Calculated properties

At the r2SCAN level, the orthorhombic CaPd₂Sn (100) surface in Pna2₁ (3.7 Å thin film) shows a work function of 3.29 eV. At the r2SCAN level, the cubic WO₂ (110) surface in Fm3̄m (13.8 Å thin film) shows a work function of 4.04 eV. As measured, WO2 (P21/c) has a work function of 4.95 eV.